First-principles data

PBEsol predicts that FeNi$_{3}$Pd in P$\bar{1}$ has a lowest optical phonon frequency at Γ (imaginary shown as negative) of 123.8 cm⁻¹.

PBEsol predicts that Ta2RuNiSi2 in R3m has a lowest optical phonon frequency at Γ (imaginary shown as negative) of 106.5 cm⁻¹.

PET-OMat-S (machine-learned potential) predicts that Fe8Sn in I4/mmm has a lowest optical phonon frequency at Γ (imaginary shown as negative) of 133.2 cm⁻¹.

PBEsol gives AuCoCuSn$_{3}$ in P$\bar{3}$m1 a lowest optical phonon frequency at Γ (imaginary shown as negative) of 46.51 cm⁻¹.